Calculated properties

We ran rev-vdW-DF2 on Sn_N defect in a freestanding h-BN monolayer and found that its equilibrium charge state at midgap is 0.00 e.

We ran HSE06 on r2SCAN geometries on an O atom (bonded to 1 In and 2 Ga at 1.83 to 2.06 Å) in amorphous phase of In-Ga-Zn-O with 1:4:1 cation stoichiometry (quenched structure 1, no defects) (remark: such values missed their lab check; a learned potential made the glass; the sign means little, as η is near 1) and found that its nuclear quadrupole coupling constant C_Q of ¹⁷O is 4.71 MHz.

We ran r2SCAN with semicore states on an O atom (bonded to 3 Ga at 1.85 to 1.94 Å) in amorphous Ga2O3 (defect-free, quenched sample 3) (remark: such values missed their lab check; a learned potential made the glass) and found that its nuclear quadrupole coupling constant C_Q of ¹⁷O is 4.82 MHz.

When an extra Ga atom in amorphous SiO2 of ordinary density, built by bond switching (charge +2, mean over cells' lowest sites) is calculated with r2SCAN (remark: the glass is a bond-switching model), the Bader partial charge of gallium is 1.44 e and the total spin magnetic moment is 1 Bohr magnetons.

We ran B2GP-PLYP-D3(BJ)//ωB97X-D3(BJ) on the gas-phase dissociative ionization e⁻ + HfCl3(NMe2) → HfCl3⁺ + NMe2 + 2 e⁻ (remark: not checked against measurements) and found that its thermochemical threshold at 0 K is 12.09 eV.

We ran optB88-vdW//rev-vdW-DF2 on MoCp(NO) adsorbed on Mo(321) (remark: the same calculation in rev-vdW-DF2 missed its lab check; some starts fell apart, so it may be short-lived) and found that its formation energy referenced to solid Mo and gas-phase CH4, NH3, H2O and H2 is 4.37 eV.

We ran PBEsol on Pbca-phase ZrO2:Si (Si on 3.12% of cation sites) containing uncompensated vacancies on 3.12% of O sites (zero pressure, one Zr31SiO62 SQS) (remark: not checked against measurements) and found that its E − E_Pca2_1 is -13.9 meV per formula unit.

When Cu2 Ge1 Li1 (Fm-3m) is calculated with HSE06 (remark: not checked against measurements), the resistivity–mean free path product, constant-λ approximation is 9.42 ×10⁻¹⁶ Ω m².